First-principles data

K2IrO4 (C2/m), (001) surface, 11.6 Å film; HSE06 (remark: doubtful: it includes the strain energy of another functional's geometry); surface energy: 0.35 J/m2
TiCu4 (I4/m), (100) surface, 11.6 Å film; PET-OMAD-S (machine-learned potential); surface energy: 2.28 J/m2
CoPt₄Ni₄ (100) (I4/mmm), 11.9 Å film; MACE-MPA-0 (machine-learned potential); surface energy: 2.13 J/m2
CuAsSe (100) (Pnma), 11.6 Å film; vdW-DF2 (remark: doubtful: it includes the strain energy of another functional's geometry); surface energy: 0.34 J/m2
CaPd3Au2 (R-3m), (0001) surface, 21.0 Å film; AM05 (remark: doubtful: it includes the strain energy of another functional's geometry); surface energy: 1.19 J/m2
ordered In₀.₇₅Al₀.₂₅N (11-20) (R-3m), 6.4 Å film; vdW-DF3-opt1 (remark: doubtful: it includes the strain energy of another functional's geometry); surface energy: 1.67 J/m2
Rh₄NiIn₅ (110) (P4/mmm), 8.8 Å film; PBEsol; surface energy: 1.30 J/m2
LaCo₂ (11-20) (P6/mmm), 7.8 Å film; HISS (remark: doubtful: it includes the strain energy of another functional's geometry); surface energy: 0.55 J/m2
PdAuIn4 (P4/mmm), (101) surface, 14.9 Å film; PET-OMat-S (machine-learned potential); surface energy: 0.53 J/m2
PdCrO4 (I41md), (110) surface, 4.5 Å film; LDA (remark: doubtful: it includes the strain energy of another functional's geometry); surface energy: 0.73 J/m2
Ti₄NbGa₃ (100) (I4/mmm), 4.4 Å film; PBEsol; surface energy: 1.87 J/m2
TiGa (001) (I4₁/amd), 14.4 Å film; LDA (remark: doubtful: it includes the strain energy of another functional's geometry); surface energy: 1.59 J/m2